Simulation summary

Q: What does PBEsol give for Li2SbNbO6 (P4/m) (remark: without LO-TO splitting)?
A: The highest phonon wavenumber at q = 0 (without LO–TO splitting) is 836 cm^-1.

Q: What does SevenNet-0 (machine-learned potential) give for SbGa3P4 (R3m) (remark: without LO-TO splitting)?
A: The highest phonon wavenumber at q = 0 (without LO–TO splitting) is 336 cm^-1.

Q: What does PBEsol give for a 2D sheet of ordered GaTe<sub>0.5</sub>Se<sub>0.5</sub> (remark: without LO-TO splitting)?
A: The highest phonon wavenumber at q = 0 (without LO–TO splitting) is 297 cm^-1.

Q: What does PBEsol give for Sn<sub>3</sub>Se<sub>2</sub>Te (P-3m1, trigonal) (-0.75% biaxial strain parallel to (0001)) (remark: without LO-TO splitting)?
A: The highest phonon wavenumber at q = 0 (without LO–TO splitting) is 154 cm^-1.